Simulation summary

formula; space group; system; method; remark; result
the aqueous cleavage of the Al-P bond of Al(OH)2(H2O)-PH2 (a cluster model of AlP) by OH⁻; -; 3 further explicit waters, etchant at 1 mol/L, hydrolysis; r²SCAN-D4/SMD//B3LYP-D4; "this method missed its lab check; in ωB97M-V/SMD it lies below a neighboring minimum, so is no barrier from that side; includes the metal's uptake of water; the metal may hold too few waters"; G_rel of the 2nd TS (H transfer, 25 °C, reference: reactants at infinite separation) -75.0 kJ/mol
elementary step MoCl4* → MoCl3* + Cl* on Si-terminated MoSi2(112) (tetragonal phase) at an initial Cl* coverage of 8.1 nm⁻²; -; periodic surface cell of 1.24 square nanometres; RPBE//rev-vdW-DF2; "the surface itself rearranges; the layer has a lower arrangement that the search missed; may include a further rebuilding of the surface; no saddle, and the path may rise further; the reactant is unbound in this method, so this means little"; barrier along the proposed path, relative to the adsorbed reactant 4.18 eV
Li grain-boundary diffusion in fcc Rh along the Σ5 (310)[001] symmetric tilt boundary; -; -; r2SCAN; this method missed its lab check; segregation energy referenced to the solute's lowest-energy site in bulk Rh (negative values favor segregation) -0.30 eV
the gas-phase oxidative addition CuI + N2H4 → Cu(NH2)2I; -; -; ωB97X-D3(BJ); spin-contaminated; "entropy of activation at 298 K and 1 bar from the separated reactants, singlet pathway -149.5 J/(mol K); ZPE(TS) − ZPE(reactants), singlet path, reactants at infinite separation -6.5 kJ/mol"
zirconium adatom on titanium (0001); -; -; transition-state theory on r²SCAN+rVV10 with PBEsol's prefactor; "this method missed its lab check on barriers; only a scale, as the barrier is under 3 kT"; rate constant k_hop(400 °C) per path, easiest direction 6.6e+10 s⁻¹
amorphous InGaZnO_x (In/Ga/Zn molar ratio 5/1/6); -; O atom (bonded to 4 Zn at 1.90 to 2.07 Å), non-defective cell, melt-quench realization 6; LAK on r²SCAN geometries; "such values missed their lab check; a learned potential made the glass"; ¹⁷O quadrupolar coupling constant C_Q -2.07 MHz
first intermediate in the aqueous cleavage of the Si-Si bond of Si(OSiH3)(SiH3)2-SiH3 (a cluster model of silicon under its native oxide) by HF2⁻; -; "3 further explicit waters, etchant at 1 mol/L, associative path; at this point: adduct"; ωB97M-V/SMD//B3LYP-D4; -; "Wiberg bond index of the Si–Si bond to the leaving group 0.95; IAO net charge q(Si) of the central atom 0.55 e; IAO charge on the leaving Si 0.36 e; Wiberg bond index of the newly formed Si–F bond 0.31"
amorphous InGaZnO_x (In/Ga/Zn molar ratio 3/1/1); -; O atom (bonded to 4 In at 2.05 to 2.53 Å), non-defective cell, melt-quench realization 7; LAK on r²SCAN geometries; "such values missed their lab check; a learned potential made the glass"; ¹⁷O quadrupolar coupling constant C_Q -2.15 MHz
Ti-N scission by H3PO4 at an oxidized Ti nitride surface (aqueous, cluster model TiF3-NH2); -; 3 extra explicit H2O, [etchant] = 1 M, incoming ligand coordinates to the metal first; LC-ωPBE-D3(BJ)/SMD//B3LYP-D4; "this method missed its lab check; includes the metal's uptake of water; the metal may hold too few waters"; "Gibbs free energy of the reactant complex relative to the separated reactants at 25 °C -93.5 kJ/mol; Gibbs free energy of the first transition state (Ti-O bond formation) relative to the separated reactants at 25 °C -68.4 kJ/mol; relative free energy ΔG of IM1 at 25 °C (bond still intact, new ligand other than water at the metal centre, separated reactants taken as zero) -82.6 kJ/mol; G_rel of the 2nd TS (H transfer, 25 °C, reference: reactants at infinite separation) -70.5 kJ/mol; G(INT2) − G(separated reactants) at 25 °C (bond intact, new non-aqua ligand on the metal) -116.5 kJ/mol; Gibbs free energy of TS3 (Ti-N bond cleavage and H transfer) relative to the separated reactants at 25 °C -65.9 kJ/mol"
alpha-GaN; -; pair made of a Sn atom occupying a Ga lattice site and an interstitial H atom (Sn_Ga–H_i), lowest-energy structure taken separately for each charge; DD-r²SCAN; not checked against measurements; "lowest eigenvalue of the elastic dipole tensor in charge state 0 (positive for lattice expansion) 10.5 eV; middle principal value of the elastic dipole tensor P_ij at q = 0 (positive = expands the crystal) 11.8 eV; largest principal value of the elastic dipole tensor in charge state 0 (positive for lattice expansion) 14.2 eV"
Si–O bond-breaking reaction of water with SiF3-OSi(OH)3 (a cluster mimicking SiO2) promoted by F⁻(aq); -; 3 additional explicit H₂O, etchant at 1 mol L⁻¹, associative reaction path; PBE0-D3(BJ)/SMD//B3LYP-D4; "this method missed its lab check; in ωB97M-V/SMD it lies below a neighboring minimum, so is no barrier from that side"; Gibbs free energy of the fourth transition state (Si-O bond cleavage) relative to the separated reactants at 25 °C 11.8 kJ/mol
α-cristobalite SiO2(101) with 4.9 single silanols per nm²; -; "reaction O-Si(SiCl3)Cl2* + H2O → O-SiCl2(OH)* + SiHCl3 (co-reactant's ligand exchange; following O-H* + Si2Cl6 → O-Si(SiCl3)Cl2* + HCl; the grafted Si is bonded to one O of the surface; SiCl3 = trichlorosilyl), 1.63 nm² cell"; HSE06-D3(BJ)//r²SCAN+rVV10 with a CCSD(T) cluster correction; "r2SCAN+rVV10 missed its lab check on barriers; a higher saddle may lie on the way; other bonds change too"; "ΔE‡ relative to the adsorbed reactants 2.02 eV; barrier height measured from the separated reactants 1.35 eV; reverse barrier from the adsorbed products 2.82 eV"
one H2 molecule on free-standing graphene with a trivacancy; -; -; HSE06-D3(BJ) on r²SCAN+rVV10 geometries; "r2SCAN+rVV10 missed its lab check on the few such cases measured; the molecule can also react with the sheet"; physical adsorption energy (negative = energetically favorable) -0.062 eV
bare Ta(110); -; "Si atom (in SiH; bonded to H, and to 4 Ta of the surface) of reacted SiH2I2 (split into SiH (on Ta), H (on Ta) and 2 × I (on Ta)), coverage 0.81 per nm²"; RPBE ΔSCF on r²SCAN+rVV10 geometries; "not checked against measurements; other products may be lower"; vacuum-referenced Si 2p3/2 binding-energy shift (work function of the adsorbate-free surface added) vs. gas-phase SiH2I2 (Si bonded to 2 H and 2 I) -4.81 eV
alpha-Al2O3; -; pair made of a F atom occupying an O lattice site and a Zr atom occupying an Al lattice site (F_O–Zr_Al), charge -1, spin 1/2, about C1 symmetry, nucleus: Al with 5 O at 1.81 to 2.06 Å, 2.67 Å from the atom with the most spin; HSE06; the isotropic part lacks core polarization; "isotropic hyperfine parameter a for ²⁷Al 112 MHz; axial part b of the aluminum-27 hyperfine interaction (A∥ = A_iso + 2b) 8.84 MHz"
reaction HCN* → CN* + H* on Ir(111) precovered with 6.8 CN per nm²; -; periodic surface cell of 1.03 square nanometres; harmonic transition-state theory on optB88-vdW//rev-vdW-DF2; "the same calculation in rev-vdW-DF2 missed its lab check on clean surfaces' barriers; the layer rearranges into a higher form than its reference, and a lower one may exist; the barrier may be too high, as the path starts above the reactants' lowest state; the search may have missed a lower arrangement of the layer"; log10(k_rev/s⁻¹) at 300 °C, per site at unit coverages 8.8
monoclinic ZrO2; -; pair made of a Ge atom occupying a Zr lattice site and a Si atom occupying a Zr lattice site (Ge_Zr–Si_Zr), lowest-energy structure taken separately for each charge; r2SCAN; not checked against measurements; "V_rel (q = -2, E_F = VBM) 18.1 Å^3; relaxation volume in charge state -2 with the Fermi level at the conduction band minimum 17.9 Å^3; change in formation energy per unit tensile biaxial strain in the (001) plane for charge state -2 with the Fermi level at the valence band maximum -49 meV/%; slope of defect formation energy vs. tensile strain, uniaxial stress along [100], charge -2, Fermi level at the valence band edge -155 meV/%"
amorphous gallium-zinc oxide (1:2 Ga:Zn); -; "O atom (neighbours Zn at 1.97 Å (which has 4 O), Zn at 1.97 Å (4 O), Zn at 1.98 Å (4 O), Zn at 2.25 Å (4 O); 2.31 Å from the defect) at an O vacancy (charge 0; the missing O was bonded to 4 Zn; nearest metals Zn at 1.7 Å, Zn at 1.8 Å, Zn at 2.0 Å, Zn at 3.1 Å and Zn at 3.3 Å)"; LAK on r²SCAN geometries; "such values missed their lab check; a learned potential made the glass"; "¹⁷O quadrupolar coupling constant C_Q 2.41 MHz; electric field gradient asymmetry parameter 0.38"
amorphous indium-gallium oxide (1:1 In:Ga); -; "O atom (bonded to 3 In and 1 Ga; 3.80 Å from the defect) at two interstitial H from a split H2 (charge 0; as one H on metal and a hydroxyl; the metals nearest to either H are In at 1.8 Å, Ga at 2.3 Å, In at 2.7 Å, In at 2.7 Å and In at 2.8 Å)"; HSE06 on r²SCAN geometries; "such values missed their lab check; a learned potential made the glass; the sign means little, as η is near 1"; ¹⁷O quadrupolar coupling constant C_Q 2.73 MHz
gaseous PtH2; -; name: platinum dihydride; binary-encounter-Bethe (BEB) theory on G0W0 levels//ωB97X-D3(BJ); not checked against measurements; "total cross section for ionization by electron impact at 70 eV 8.51 Å²; total cross section for ionization by electron impact at 100 eV 8.20 Å²; total cross section for ionization by electron impact at 200 eV 6.53 Å²; total cross section for ionization by electron impact at 500 eV 3.87 Å²; total cross section for ionization by electron impact at 1000 eV 2.35 Å²"
IrSi; Pnma, No. 62; Be atom occupying an Ir lattice site (Be_Ir), chemical potentials bounded by the elemental phases or spontaneous vacancy formation, competing compounds not considered; PBEsol on r²SCAN geometries; not checked against measurements; "Be impurity formation energy in the Ir-rich limit, referenced to bulk Be 1.10 eV; Be impurity formation energy in the Si-rich limit, referenced to bulk Be -0.36 eV"
elementary step (CH3)2NNH2* → CH3N(CH2)NH2* + H* on NH-covered Ru(0001) with 9.8 preadsorbed NH per nm²; -; periodic surface cell of 1.02 square nanometres; harmonic transition-state theory on RPBE//rev-vdW-DF2; "the layer rearranges into a higher form than its reference, and a lower one may exist; may be too fast, as any rise to the separated fragments isn't counted"; "log10(k_1/s⁻¹), forward step, T = 200 °C -8.1; log10(k_1/s⁻¹), forward step, T = 300 °C -4.7; log10(k_1/s⁻¹), forward step, T = 400 °C -2.4; log10 of the unblocked reaction probability per gas-surface encounter at 300 °C (no blocking by the layer) -21.8"
six-coordinate site of α-AlF3(01-12); -; reaction Al(CF3COO)3* → Al vacancy + Al(CF3COO)3(g) at a top Al atom (originally bonded to 6 F), in-plane supercell area: 1.92 nm2; RPBE//r²SCAN+rVV10; "not checked against measurements; a state may be metastable"; energy cost of releasing the etch product from the surface into the gas phase 1.19 eV
CH3CHCHC adsorbed on Al/Cu-terminated η2-CuAl(001) (axes b < c < a); -; -; optB88-vdW//rev-vdW-DF2; the same calculation in rev-vdW-DF2 missed its lab check; ΔE_form (ref. CH4(g) and H2(g)) 4.25 eV
interstitial O near the interface of monoclinic HfO2(001) on amorphous SiO2; -; 5.4 Å into the amorphous SiO2 from interface 2, bonded to 2 Si at charge 0, bonded to 2 Si at charge -2; HSE06; "one site in one model; a metastable level; the defect moves or rebonds away from this site; this method missed its lab check"; "height of the 0/-1 charge-state transition level above the valence band maximum of monoclinic HfO2 2.63 eV; depth of the 0/-1 charge transition level (CTL) below the CB edge of monoclinic HfO2 3.05 eV; (0/-1) charge transition level above the VBM of amorphous SiO2 3.19 eV; (0/-1) charge transition level below the CBM of amorphous SiO2 4.29 eV"
dissociation of SiCl2N(C(CH3)(NCH3))(CH3)* into Me-amd* and SiCl2* on Co/Si-terminated CoSi2(110); -; Me-amd: N,N'-dimethylacetamidinate; harmonic transition-state theory on optB88-vdW//rev-vdW-DF2; the same calculation in rev-vdW-DF2 missed its lab check on barriers; "log10(k_1/s⁻¹), forward step, T = 200 °C 12.0; log10(k_1/s⁻¹), forward step, T = 300 °C 12.3; log10(k_1/s⁻¹), forward step, T = 400 °C 12.6; log10(k_rev/s⁻¹) at 300 °C, per site at unit coverages 9.3"
monoclinic HfO2; P21/c, No. 14; pair made of a Ba atom occupying a Hf lattice site and a S atom occupying an O lattice site (Ba_Hf–S_O), charge +1, spin 1/2, on the O site with 3 Hf at a mean 2.08 Å, about C1 symmetry, nucleus: S with 2 O at 1.66 to 2.02 Å, 3 Hf at 2.48 to 3.21 Å and 1 Ba at 2.84 Å, part of the defect and with the most spin; PBEsol on HSE06 geometries; this charge is never the stable one; Voronoi spin population of the atom 0.450 electrons
V2N; P-31m, No. 162; Mo solute, chemical potentials bounded by the elemental phases or spontaneous vacancy formation, competing compounds not considered; PBEsol on r²SCAN geometries; not checked against measurements; "equilibrium activation energy for diffusion by the interstitial mechanism, relative to its most stable site (V-rich limit) 6.45 eV; equilibrium activation energy for diffusion by the interstitial mechanism, relative to its most stable site (N-rich limit) 8.14 eV"
rutile GeO2; -; Tc atom occupying a Ge lattice site (Tc_Ge), charge +2, spin 1/2, about D2h symmetry, nucleus: O with 3 Ge at 1.89 to 1.90 Å, 3.44 Å from the atom with the most spin, mean of 4 alike; r²SCAN on HSE06 geometries; -; "¹⁷O NQCC 8.07 MHz; Voronoi spin population of the atom 0.010 electrons"
Mo3Al; Pm-3n, No. 223; Si diffusing by the vacancy mechanism, Si substituting for Mo together with an Mo vacancy as the initial state, whose lowest-energy solute-vacancy complex places Si on an Al site; optB86b-vdW on r²SCAN geometries; "not checked against measurements; an upper bound; activation energies built on it missed their lab check"; "migration barrier in all three dimensions 2.81 eV; E_saddle,max (solute hops) − E_min (solute–vacancy pair) 2.06 eV"
reaction SiH3N(CH3)2* → SiH2N(CH3)2* + H* on Si-terminated PtSi(011) (axes b < a < c) precovered with 3.8 N(CH3)2 per nm²; -; periodic surface cell of 1.58 square nanometres; r²SCAN+rVV10//rev-vdW-DF2; the same calculation in rev-vdW-DF2 missed its lab check on clean surfaces' barriers; activation energy from the adsorbed reactant 0.30 eV
ZnS(110) (B3 structure) with a partially dissociated H2S layer (1:1 with surface Zn, one-third present as SH + H); -; band of the S-H stretch of weakly hydrogen-bonded SH bonded to three Zn (one mode per cell) at the reacting site before the step S-H* + HfCl4 → S-HfCl3* + HCl, slab model with a cell area of 1.2 nm²; PBEsol; "not checked against measurements; rough, from few k-points"; I_IR per cell (in-plane, x + y) 480 km/mol